Calculated properties

When magnesium indium selenide [R-3m, #166] is calculated with r²SCAN+rVV10, the formation enthalpy is -0.92 eV atom⁻¹. When 3R-zinc indium sulfide is calculated with r2SCAN, the formation enthalpy is -0.76 eV atom⁻¹. When RhIn₂ [P4/mmm, #123] is calculated with r2SCAN, the formation enthalpy is -0.42 eV atom⁻¹. When Cs₄AuSb [Cmcm, #63] is calculated with r2SCAN, the formation enthalpy is -0.45 eV atom⁻¹. When BaSrTiO₄ [I4mm, #107] is calculated with r²SCAN+rVV10, the formation enthalpy is -3.37 eV atom⁻¹. In experiments on BaSrTiO4 (phase not stated), the formation enthalpy is -2276.1 kJ/mol, or -3.37 eV/atom. We ran r2SCAN on PtBeZn [Cmcm, #63] and found that its formation enthalpy is -0.53 eV atom⁻¹. When Ni₂Zn₃ [P4/m, #83] is calculated with r2SCAN, the formation enthalpy is -0.21 eV atom⁻¹. When ThAsSe [P4/nmm, #129] is calculated with r2SCAN, the formation enthalpy is -1.64 eV atom⁻¹. We ran r2SCAN on TlLaCdSe3 [R3m] and found that its formation enthalpy is -1.34 eV atom⁻¹. When TiNb₂Al [P4₂/mmc, #131] is calculated with r2SCAN, the formation enthalpy is -0.23 eV atom⁻¹. We ran r²SCAN+rVV10 on Sr2Ag2Te [R-3m] and found that its formation enthalpy is -0.90 eV atom⁻¹. We ran PBEsol on NbCoP2 [P-6m2] and found that its formation enthalpy is -0.87 eV atom⁻¹. We ran r²SCAN+rVV10 on LuMgRh₂ [Fm-3m, #225] and found that its formation enthalpy is -0.78 eV atom⁻¹. We ran r2SCAN on Pd₅CdP [P4/mmm, #123] and found that its formation enthalpy is -0.49 eV atom⁻¹. We ran r²SCAN+rVV10 on GaAlSe2 [R3m] and found that its formation enthalpy is -0.76 eV atom⁻¹. We ran r²SCAN+rVV10 on calcium bromide [Pnma, #62] and found that its formation enthalpy is -2.24 eV atom⁻¹. As measured, CaBr2 (Pnnm) has a formation enthalpy of -161.3 kcal/mol. When MgTiO(PO₄)F [P2₁2₁2₁, #19] is calculated with r2SCAN, the formation enthalpy is -3.01 eV atom⁻¹. When RbVTeO₆ [P1, #1] is calculated with r2SCAN, the formation enthalpy is -1.83 eV atom⁻¹. When Cs₂SiAsP [P-1, #2] is calculated with r²SCAN+rVV10, the formation enthalpy is -0.63 eV atom⁻¹. We ran r2SCAN on Tc₅Si₃ [Pbam, #55] and found that its formation enthalpy is -0.27 eV atom⁻¹. When AgSbF₄ [C222₁, #20] is calculated with r²SCAN+rVV10, the formation enthalpy is -2.06 eV atom⁻¹. When Na₂NiRhGe₂ [P-4m2, #115] is calculated with PBEsol, the formation enthalpy is -0.31 eV atom⁻¹. We ran r²SCAN+rVV10 on Ca₃Sb₂Te₂S₄ [R-3m, #166] and found that its formation enthalpy is -1.41 eV atom⁻¹. When CuPtAsS2 [Cmc21] is calculated with r²SCAN+rVV10, the formation enthalpy is -0.48 eV atom⁻¹. We ran r²SCAN+rVV10 on Ca₂GaH₂ [I4/mmm, #139] and found that its formation enthalpy is -0.54 eV atom⁻¹. We ran PBE on KSbS₂ [C2/c, #15] and found that its formation enthalpy is -0.76 eV atom⁻¹. When KZrSe₂ [P6₃/mmc, #194] is calculated with r2SCAN, the formation enthalpy is -1.57 eV atom⁻¹. We ran r2SCAN on BaAu₄Cd₂ [I4/mcm, #140] and found that its formation enthalpy is -0.45 eV atom⁻¹. We ran r2SCAN on ZnPt(CN)4 [P-42m] and found that its formation enthalpy is 0.14 eV atom⁻¹. When calcium carbonate [R32, #155] is calculated with PBEsol, the formation enthalpy is -2.33 eV atom⁻¹. When CaCO3 (R-3c) is measured, the formation enthalpy is -1206.9 kJ/mol (298 K). We ran r²SCAN+rVV10 on MgTlSb [P4/nmm] and found that its formation enthalpy is -0.29 eV atom⁻¹. We ran r²SCAN+rVV10 on AlSiS3 [P-31m] and found that its formation enthalpy is -0.92 eV atom⁻¹.